According to r²SCAN, RaRhF6 (space group R-3m) has an enthalpy of formation of -2.7 eV atom⁻¹. According to HSE, NbV2 (space group P63/mmc) (remark: doubtful: it includes the strain energy of another functional's geometry) has an enthalpy of formation of -0.1 eV atom⁻¹. At the HSE level, Zr6MnSi2 (space group P-62m) shows an enthalpy of formation of -0.3 eV atom⁻¹. At the MACE-MPA-0 (machine-learned potential) level, Mg5HfAu6 (space group C2/m) shows an enthalpy of formation of -0.6 eV atom⁻¹. According to r²SCAN, Ba4Hg2AsP3 (space group Cm) has an enthalpy of formation of -1.0 eV atom⁻¹. According to r²SCAN, YScCS (space group R3m) has an enthalpy of formation of -1.6 eV atom⁻¹. According to HSE, Nb2TiC3 (space group C2/m) (remark: doubtful: it includes the strain energy of another functional's geometry) has an enthalpy of formation of -0.8 eV atom⁻¹. At the GGA-PBEsol level, vacancy-ordered double perovskite rubidium hexachlorozirconate (space group Fm-3m) shows an enthalpy of formation of -2.0 eV atom⁻¹. According to r²SCAN, Sn2Si3C2Ge3 (space group I-4m2) (remark: doubtful: it includes the strain energy of another functional's geometry) has an enthalpy of formation of 0.4 eV atom⁻¹. At the PET-MAD-S 1.6+D3(BJ) (machine-learned potential) level, Sc2SbAsS6 (space group Pm) shows an enthalpy of formation of -1.3 eV atom⁻¹. At the GGA-PBEsol level, Al11InP2Sb10 (space group Amm2) shows an enthalpy of formation of -0.1 eV atom⁻¹. According to r²SCAN, Ga8NAs7 (space group R3) has an enthalpy of formation of -0.2 eV atom⁻¹.